First-principles data

LaPd2Ge2 [I4/mmm], Zr at the La position, substitution level 1/5 / LAK / electronic DOS in a window of about ±0.4 eV centered on the Fermi energy: 0.485 states/eV per atom
MoNbSe4 [P-6m2], Cl at the Se position (next to 3 Nb), doped with 25% chlorine / vdW-DF-cx (remark: doubtful: the average over energy may be far from the value at the Fermi level itself, and can even change the other way) / electronic DOS in a window of about ±0.4 eV centered on the Fermi energy: 0.029 states/eV per atom
Ti3Co3GeSi2 [P-62m] / optB86b-vdW / electronic DOS in a window of about ±0.4 eV centered on the Fermi energy: 0.743 states/eV per atom
alpha-La3Al11, Hf at the La position (site 1 of 2), doped with 11.1% hafnium / SCAN / electronic DOS in a window of about ±0.4 eV centered on the Fermi energy: 0.377 states/eV per atom
SnGe [P3m1], Bi at the Sn position (site 3 of 4), doped with 6.25% bismuth / revPBE+D3(BJ) / electronic DOS in a window of about ±0.4 eV centered on the Fermi energy: 0.171 states/eV per atom
Cr2AlB2 MAB phase, Cd at the Al position, substitution level 1/5 / revTPSS / electronic DOS in a window of about ±0.4 eV centered on the Fermi energy: 0.597 states/eV per atom
SnSi2Ge3 [P3m1], neutral Ge-on-Sn antisite, 24-atom cell / r²SCAN / electronic DOS in a window of about ±0.4 eV centered on the Fermi energy: 0.041 states/eV per atom
Heusler LiAg2Sn, neutral Sn monovacancy, 32-site supercell / GGA-PBE (remark: doubtful) / electronic DOS in a window of about ±0.4 eV centered on the Fermi energy: 0.280 states/eV per atom
PtCuAl4 [P4/mmm], Co at the Cu position, substitution level 1/4 / SCAN / electronic DOS in a window of about ±0.4 eV centered on the Fermi energy: 0.387 states/eV per atom
TiSn2NbS8 [P3m1], Bi substituting for Sn (site 2 of 2), 1 in 6 / PBE+D3(BJ) / electronic DOS in a window of about ±0.4 eV centered on the Fermi energy: 0.312 states/eV per atom
BaPd2P2 [P4/mmm], La at the Ba position, doped with 25% lanthanum / WC / electronic DOS in a window of about ±0.4 eV centered on the Fermi energy: 0.343 states/eV per atom
ScTaCo2 [P4/mmm], neutral H interstitial defect, 32-site supercell / GGA-PBE / electronic DOS in a window of about ±0.4 eV centered on the Fermi energy: 0.829 states/eV per atom / electron spin polarization in an energy window around EF: 17.22 % / total spin magnetic moment of the cell: 14.35 Bohr magnetons / highest spin moment of any atom: 1.039 Bohr magnetons
Ag3Pb3AuBi [Pmm2] / r²SCAN / electronic DOS in a window of about ±0.4 eV centered on the Fermi energy: 0.353 states/eV per atom
AlBNP [Pmm2], C at the N position, doped with 25% carbon / AM05 / electronic DOS in a window of about ±0.4 eV centered on the Fermi energy: 0.136 states/eV per atom
NbW2GeSi5 [Cm], neutral Si monovacancy (site 5 of 5), 27-site supercell / rev-vdW-DF2 / electronic DOS in a window of about ±0.4 eV centered on the Fermi energy: 0.361 states/eV per atom
Zr3Nb2Ga3 [P63/mcm] / GGA-PBEsol / electronic DOS in a window of about ±0.4 eV centered on the Fermi energy: 0.652 states/eV per atom